We ran GGA-PBEsol on In<sub>5</sub>As<sub>2</sub>Sb<sub>3</sub> (R-3m) and found that its wavenumber of the lowest-lying optical phonon at the Brillouin zone centre (negative if imaginary) is 39.97 cm-1.
We ran GGA-PBEsol on Mg<sub>5</sub>In<sub>6</sub>Al (Immm) and found that its wavenumber of the lowest-lying optical phonon at the Brillouin zone centre (negative if imaginary) is 51.31 cm-1.
We ran GGA-PBEsol on Rb2AuCl (R-3m) and found that its wavenumber of the lowest-lying optical phonon at the Brillouin zone centre (negative if imaginary) is 52.11 cm-1.
When CaY<sub>3</sub>Zr<sub>2</sub>N<sub>6</sub> (C2/m) is calculated with GGA-PBEsol, the wavenumber of the lowest-lying optical phonon at the Brillouin zone centre (negative if imaginary) is 131.6 cm-1.
We ran PET-OMat-S (machine-learned potential) on In<sub>2</sub>GaAlTe<sub>4</sub> (I-42m) and found that its wavenumber of the lowest-lying optical phonon at the Brillouin zone centre (negative if imaginary) is -26.13 cm-1.
We ran EAM (force field) on Zr<sub>5</sub>AlPb<sub>2</sub> (I4/mcm) (remark: doubtful: it relaxed to a cell whose proportions differ from the given one's by over 8%) and found that its wavenumber of the lowest-lying optical phonon at the Brillouin zone centre (negative if imaginary) is -52.19 cm-1.
We ran GGA-PBEsol on GaAl<sub>4</sub>N<sub>5</sub> (Immm) and found that its wavenumber of the lowest-lying optical phonon at the Brillouin zone centre (negative if imaginary) is 168.5 cm-1.
When Hf<sub>2</sub>NiGeSi (C2/m) is calculated with GGA-PBEsol, the wavenumber of the lowest-lying optical phonon at the Brillouin zone centre (negative if imaginary) is 83.39 cm-1.
We ran SevenNet-l3i5 (machine-learned potential) on ZnBi<sub>2</sub>O<sub>4</sub> (C2/m) and found that its wavenumber of the lowest-lying optical phonon at the Brillouin zone centre (negative if imaginary) is -30.14 cm-1.
We ran SevenNet-0 (machine-learned potential) on Hf<sub>2</sub>TiSi<sub>2</sub> (P4/mbm) and found that its wavenumber of the lowest-lying optical phonon at the Brillouin zone centre (negative if imaginary) is 65.09 cm-1.
We ran PET-OMAD-S (machine-learned potential) on KGeH<sub>3</sub> (P2<sub>1</sub>/m) and found that its wavenumber of the lowest-lying optical phonon at the Brillouin zone centre (negative if imaginary) is 58.03 cm-1.
We ran GGA-PBEsol on BaOsF<sub>6</sub> (R-3m) and found that its wavenumber of the lowest-lying optical phonon at the Brillouin zone centre (negative if imaginary) is -28.70 cm-1.
When CoPt<sub>3</sub>Cu<sub>3</sub> (R3m) is calculated with EAM (force field), the wavenumber of the lowest-lying optical phonon at the Brillouin zone centre (negative if imaginary) is 38.39 cm-1.
We ran EAM (force field) on Co<sub>4</sub>Ni<sub>3</sub> (Immm) and found that its wavenumber of the lowest-lying optical phonon at the Brillouin zone centre (negative if imaginary) is 104.4 cm-1.
We ran GGA-PBEsol on Y<sub>5</sub>IrZn<sub>4</sub> (P4/mmm) and found that its wavenumber of the lowest-lying optical phonon at the Brillouin zone centre (negative if imaginary) is 48.70 cm-1.
When La<sub>8</sub>AgGa<sub>2</sub> (C2/m) is calculated with GGA-PBEsol, the wavenumber of the lowest-lying optical phonon at the Brillouin zone centre (negative if imaginary) is 24.59 cm-1.
We ran rVV10 on SrGe2P2 (R-3m) and found that its wavenumber of the lowest-lying optical phonon at the Brillouin zone centre (negative if imaginary) is 70.55 cm-1.
We ran GGA-PBEsol on RuNi<sub>3</sub>Al<sub>4</sub> (P4/mmm) and found that its wavenumber of the lowest-lying optical phonon at the Brillouin zone centre (negative if imaginary) is 110.2 cm-1.
We ran SevenNet-l3i5 (machine-learned potential) on In<sub>3</sub>AsSSe<sub>2</sub> (Pmn2<sub>1</sub>) and found that its wavenumber of the lowest-lying optical phonon at the Brillouin zone centre (negative if imaginary) is 18.34 cm-1.
We ran PET-OMat-S (machine-learned potential) on RuPt<sub>2</sub>Ni<sub>2</sub>Al<sub>5</sub> (P4mm) and found that its wavenumber of the lowest-lying optical phonon at the Brillouin zone centre (negative if imaginary) is 56.35 cm-1.
When VW4Si3 (I4/mcm) is calculated with GGA-PBEsol, the wavenumber of the lowest-lying optical phonon at the Brillouin zone centre (negative if imaginary) is 104.2 cm-1.
When Mo<sub>3</sub>MnAl<sub>2</sub>C<sub>2</sub> (P3m1) is calculated with GGA-PBEsol, the wavenumber of the lowest-lying optical phonon at the Brillouin zone centre (negative if imaginary) is 81.58 cm-1.
When ScHfCoZn (P4mm) is calculated with PET-OMat-S (machine-learned potential), the wavenumber of the lowest-lying optical phonon at the Brillouin zone centre (negative if imaginary) is 110.1 cm-1.
When Bi<sub>2</sub>In<sub>3</sub>SbTe<sub>9</sub> (Cm) is calculated with rVV10, the wavenumber of the lowest-lying optical phonon at the Brillouin zone centre (negative if imaginary) is 31.63 cm-1.
When BaPdBiSb (Cmcm) is calculated with PET-OMat-S (machine-learned potential), the wavenumber of the lowest-lying optical phonon at the Brillouin zone centre (negative if imaginary) is 20.25 cm-1.
We ran MEAM (force field) on Mn<sub>2</sub>Fe<sub>4</sub>Co (R3m) and found that its wavenumber of the lowest-lying optical phonon at the Brillouin zone centre (negative if imaginary) is 42.12 cm-1.
When CoCu<sub>2</sub> (Fm-3m) is calculated with EAM (force field), the wavenumber of the lowest-lying optical phonon at the Brillouin zone centre (negative if imaginary) is 181.4 cm-1.
We ran GGA-PBEsol on Ca3Ag2F8 (P2/m) and found that its wavenumber of the lowest-lying optical phonon at the Brillouin zone centre (negative if imaginary) is 30.83 cm-1.
When In<sub>2</sub>Ga<sub>6</sub>Se<sub>7</sub>S (Cm) is calculated with rVV10, the wavenumber of the lowest-lying optical phonon at the Brillouin zone centre (negative if imaginary) is 40.04 cm-1.
When CaLaAsSe (R3m) is calculated with GGA-PBEsol, the wavenumber of the lowest-lying optical phonon at the Brillouin zone centre (negative if imaginary) is 108.1 cm-1.
When Mg<sub>2</sub>Cd<sub>2</sub>Se<sub>3</sub>Te (R3m) is calculated with MACE-MPA-0+D3(BJ) (machine-learned potential), the wavenumber of the lowest-lying optical phonon at the Brillouin zone centre (negative if imaginary) is 22.63 cm-1.
We ran MACE-MPA-0 (machine-learned potential) on Co<sub>4</sub>CuAl<sub>5</sub> (P4/mmm) and found that its wavenumber of the lowest-lying optical phonon at the Brillouin zone centre (negative if imaginary) is 94.30 cm-1.